{"compound": "Al₂O₃ (aluminum(III) oxide)", "space_group": "C2/m", "method": "r²SCAN", "elastic constant (C46) [GPa]": -24.5}
{"compound": "CsTaCl₆ (caesium hexachlorotantalate)", "space_group": "C2/c", "method": "r2SCAN+rVV10", "electron mass (along b) [m_e]": 3.9, "electron mass (at 2° from the normal to the ab plane) [m_e]": 4.0, "electron mass (at 2° from a) [m_e]": 5.9}
{"compound": "Ca3Mg4Ga4", "space_group": "Immm", "method": "r²SCAN", "bulk modulus [GPa]": 44}
{"compound": "sodium manganese tin sulfide (Na₂Mn₂SnS₆)", "space_group": "C2/m", "method": "r²SCAN", "electron mass (along b) [m_e]": 1.4, "electron mass (at 2° from the normal to the bc plane) [m_e]": 6.2, "electron mass (at 2° from c) [m_e]": 17}